hydroxylated (0001) surface of α-Al2O3 at a bridging OH coverage of 15.3 nm⁻², band of the rock of CH3 bonded to N (mixed with the bend of OH bonded to two Al; the 2nd highest in wavenumber of 3 such; 2 modes per cell) at the reacting site before the step O-H* + O-SiMe2(NMe2)* → (O)2SiMe2* + HNMe2 (earlier: SiMe2(NMe2)2 binds at O-H and loses NMe2 as HNMe2), simulation cell of 1.4 nm² by rev-vdW-DF2 (remark: such values missed their lab check in r2SCAN+rVV10) -> harmonic wavenumber (intensity-weighted mean) 1146 cm-1
a Si dangling bond (backed by two Si and one O) with added O near the interface of HfO2/SiO2 on Si(001), 0.5 Å into the Si from interface 4, the lower (001) face of Si against SiO2 by DFT-r2SCAN (remark: one site in one model; shallow levels aren't counted; a lower structure may be missing; the passivant also bonds to other atoms; includes a wider rearrangement of the stack) -> stable charge across the gap of Si -1 e